First-principles data

According to r2SCAN meta-GGA, cubic Sc$_{6}$Sn$_{2}$B [Fm$\bar{3}$m] has an absorption of a small sphere in water (400 to 700 nm) of 15 μm²/μm³ and an absorption of a small sphere in water (700 to 1350 nm) of 5.4 μm²/μm³.

According to r2SCAN meta-GGA, monoclinic Ti(PO$_{4}$)F [C2/c] has an elastic constant (C44) of 30.7 GPa, an elastic constant (C55) of 110 GPa, an elastic constant (C66) of 68.8 GPa, an elastic constant (C15) of -70.4 GPa, an elastic constant (C25) of 0.1 GPa and an elastic constant (C35) of 8.8 GPa.

According to HSE06 hybrid DFT, orthorhombic barium metatantalate (BaTa$_{2}$O$_{6}$) [Pmma] has a theoretical least direct gap of 4.65 eV, a theoretical band gap with spin-orbit coupling of 4.03 eV and a theoretical least direct gap with spin-orbit coupling of 4.59 eV. In the lab, BaTa2O6 (orthorhombic) shows a band gap of 4.1 eV. In the lab, BaTa2O6 (tetragonal, P4/mbm) shows a band gap of 3.8 eV.

At the r2SCAN meta-GGA level, hexagonal RbZnBe$_{3}$F$_{9}$ [P$\bar{6}$c2] shows a bulk modulus of 53 GPa.